Calculated properties

r2SCAN gives an O atom (bonded to 1 In, 1 Ga and 2 Zn; 3.08 Å from the defect) at an O vacancy (charge 0; the missing O was bonded to 2 In, 1 Ga and 1 Zn; nearest metals In at 1.8 Å, Zn at 1.9 Å, Ga at 2.2 Å, In at 2.7 Å and Zn at 3.2 Å) in amorphous InGaZnO4 (remark: not checked against measurements; a learned potential made the glass; with the core hole its sign may differ) an O 1s binding energy shift in the initial-state approximation, relative to the O mean in the pristine film of 0.06 eV and an initial-state O 1s core-level binding energy shift relative to the same atom in the defect-free structure of 0.05 eV.